Simulation summary

[r2SCAN] CaMg4Cu2 (Cmmm): states at the Fermi level = 0.43 per eV per atom
[r2SCAN] Zr5CN4 (R-3m): states at the Fermi level = 0.29 per eV per atom